Calculated properties

Within MACE-MPA-0+D3(BJ) (machine-learned potential), trigonal Cd2MgTe4Zn (space group P3m1) is found to have a lowest zone-centre optic mode frequency (negative when imaginary) of 20.40 cm⁻¹.

tetragonal ordered Hf0.5Zr0.5O2 (space group P-4m2) (biaxially strained by +0.5% in the (001) plane) was studied in GGA-PBEsol, where its lowest zone-centre optic mode frequency (negative when imaginary) equals 86.75 cm⁻¹ and its orientationally averaged electronic relative permittivity εr,∞ equals 5.371.